First-principles data

HISS predicts that germanium substituting for hafnium near the interface of amorphous HfO2 on amorphous InGaZn4O7 (1.1 Å into the amorphous HfO2 from interface 1, at a site bonded to 5 O, Fermi level at the VBM of amorphous InGaZn4O7, against Ge and hcp Hf) (remark: one site in one model; includes a wider rearrangement of the stack; a hybrid's energy for a metal is a doubtful reference; not checked against measurements) has a ΔE_f, charge state +2 of 2.01 eV and a ΔE_f, charge state 0 of 5.36 eV.